optB88-vdW run on monoclinic Ga₃Al₃P₄As₂ (Cm), neutral vacancy on the Al sublattice (V(Al)) (next to 4 P), supercell of 36 atoms finished: largest local spin magnetic moment μ_spin = 0.211 μ_B
HSE06 hybrid DFT run on ceria (CeO2) (Fm-3m), Hf substituting for Ce, 1 in 8 finished: computed widest gap in the density of states around EF = 3.531 eV, computed E_LUMO − E_HOMO = 3.531 eV; vs expt.: undoped CeO2 (Fm-3m): band gap = 3.19 eV
PBEsol+D3(BJ) run on rhombohedral ordered Ga₀.₇₅Al₀.₂₅P₀.₇₅Sb₀.₂₅ (R3m), (11-20) surface, 7.9-Å-thick slab finished: ionization potential (IP) = 5.02 eV
optB88-vdW run on NbNi2Al (P4/mmm) (remark: doubtful: it includes the strain energy of another functional's geometry) finished: E_f = -0.43 eV/atom
GGA-PBEsol run on hexagonal AuAg (P-6m2), (11-20) surface, 5.7-Å-thick slab finished: surface formation energy = 1.19 J m-2
GGA-PBEsol run on triclinic La₂Cu₃Pd₃Al (P1) finished: near-Fermi-level density of states (DOS, window half-width ≈ 0.4 eV) = 0.501 states/eV per atom
GGA-PBEsol run on RbTlIn2Cl4 (P2/m) (remark: doubtful) finished: conduction-band effective mass = 0.38 m_0
r2SCAN meta-GGA run on orthorhombic NbV₂W₃Mo₆ (Cmmm) finished: lattice parameter a = 4.466 Å, b-axis lattice constant = 9.426 Å, cell parameter along the c axis = 8.832 Å, mass per unit volume = 11.81 g/cm³, average nearest-neighbor distance = 2.694 Å, minimum interatomic distance = 2.676 Å
GGA-PBEsol run on trigonal CoCu₆Al₃ (P3m1), Li incorporated on the Cu sublattice (Li(Cu)) (site 5 of 6), with 16.7% lithium finished: near-Fermi-level density of states (DOS, window half-width ≈ 0.4 eV) = 0.440 states/eV per atom, DOS spin polarization near EF = -25.71 %, net spin magnetisation per cell = 1.074 μ_B, largest local spin magnetic moment μ_spin = 1.067 μ_B
PBEsol+DMFT run on orthorhombic Rb₂VAs₂ (Ibam), Nb incorporated on the vanadium sublattice (Nb(V)), 1 out of 6 finished: largest persistent d-electron local moment in the paramagnet = 1.802 μ_B, highest instantaneous on-site magnetic moment of the d electrons = 2.389 μ_B
GGA-PBEsol run on monoclinic AgAuC₂N₂S₂ (Cc) finished: conduction-band effective mass = 0.61 m_0
r2SCAN meta-GGA run on orthorhombic ordered Mg₀.₂Cd₀.₄Hg₀.₄S (Imm2), (100) surface, 6.2-Å-thick slab finished: electron affinity = 4.29 eV
r2SCAN meta-GGA run on monoclinic ordered Cd₀.₂₅Zn₀.₇₅Te (Cm), (010) surface, 10.9-Å-thick slab finished: surface formation energy = 0.29 J m-2
r²SCAN+D3(BJ) run on Ga2O3 (Pbcn), (100) surface, 3.7 Å film finished: computed bandgap energy = 2.44 eV; vs expt.: bulk Ga2O3 (β, C2/m): optical gap = 4.7 eV (single crystal, (100) face, UV transmission)
r²SCAN+D3(BJ) run on monoclinic ordered Sb₂Se₁.₂₅S₀.₂₅Te₁.₅ (Cm) (remark: doubtful: it includes the strain energy of another functional's geometry) finished: E_mix (ref. Sb₄Se₃Te₃ and Sb₄S₃Te₃, both R3m) = -0.874 meV/atom
HSE06 hybrid DFT run on ZrNbMn4 (F-43m), neutral Nb-on-Mn antisite, 24-atom cell, from the pure elements (remark: doubtful: it includes the strain energy of another functional's geometry) finished: E_f = 0.91 eV
r2SCAN meta-GGA run on tetragonal ErBi₂O₄I (P4/mmm) finished: largest local spin magnetic moment μ_spin = 2.946 μ_B
r2SCAN meta-GGA run on tetragonal Sc₂FeRh₅B₂ (P4/mbm), Zr incorporated on the Sc sublattice (Zr(Sc)), 1 out of 8 finished: substitutional energy = 0.44 eV
r²SCAN+SOC run on tetragonal LuPd₂Si₂ (I4/mmm), neutral vacancy on the Si sublattice (V(Si)), supercell of 25 atoms finished: near-Fermi-level density of states (DOS, window half-width ≈ 0.4 eV) = 0.465 states/eV per atom
r2SCAN meta-GGA run on tetragonal AuAsO₄ (I-4) finished: Hill-averaged shear modulus GH = 35.81 GPa, Young's modulus (Voigt–Reuss–Hill average) = 88.97 GPa, stiffness matrix element C11 = 188.8 GPa, stiffness matrix element C12 = -33.96 GPa, stiffness matrix element C13 = 43.09 GPa, stiffness matrix element C33 = 60.69 GPa
DFT-LDA run on MnAlB (C2/m), neutral Al vacancy, 36-atom cell finished: computed E_LUMO − E_HOMO = 0.000 eV
HSE06 hybrid DFT run on tetragonal Ag₃BiSe₄ (I-42m), Hg incorporated on the Ag sublattice (Hg(Ag)) (site 1 of 2), 1 out of 12 finished: near-Fermi-level density of states (DOS, window half-width ≈ 0.4 eV) = 0.224 states/eV per atom
DFT-LDA run on monoclinic Sc₃SnS₂ (C2/m) finished: near-Fermi-level density of states (DOS, window half-width ≈ 0.4 eV) = 0.614 states/eV per atom
r²SCAN+SOC run on monoclinic Y₆C₂N (C2/m), neutral vacancy on the C sublattice (V(C)), 36-atom host supercell, chemical potentials taken from the elemental phases (remark: doubtful: it includes the strain energy of another functional's geometry) finished: E_f = 1.99 eV
vdW-DF2 run on tetragonal TiPt₆In (P4/mmm), neutral N interstitial defect (Nᵢ), supercell of 32 atoms finished: near-Fermi-level density of states (DOS, window half-width ≈ 0.4 eV) = 0.508 states/eV per atom
PBEsol+SOC run on CaCu5-type YbNi₅, Fe incorporated on the Ni sublattice (Fe(Ni)) (8-fold site), 1 out of 30 (remark: 4f moments left out) finished: near-Fermi-level density of states (DOS, window half-width ≈ 0.4 eV) = 1.395 states/eV per atom, net spin magnetisation per cell = 14.6 μ_B, largest local spin magnetic moment μ_spin = 2.663 μ_B, maximum magnitude of the site-projected orbital moment = 0.064 μ_B
TASK run on monoclinic ordered In₀.₅Al₀.₅P₀.₅Sb₀.₅ (Cc) finished: hole effective mass mh* harmonically averaged over directions = 0.230 m_0
optB86b-vdW run on rhombohedral MgCu₂Se₂ (R-3m), (11-20) surface, 3.9-Å-thick slab (remark: doubtful: it includes the strain energy of another functional's geometry) finished: surface formation energy = 0.51 J m-2
HSE06 hybrid DFT run on orthorhombic LuGaO₃, (100) surface, 11.0-Å-thick slab finished: computed min. direct gap = 4.179 eV
BLYP run on monoclinic NiVO₄ (C2/c) finished: net magnetic moment μ = 0.17 μB per atom
PBEsol+U run on hexagonal AmCl₃ (P6₃/m), (0001) surface, 8.2-Å-thick slab finished: electron affinity = 5.30 eV
HISS run on orthorhombic YRhGe (Pnma), (110) surface, 5.4-Å-thick slab finished: computed bandgap energy = 0.00 eV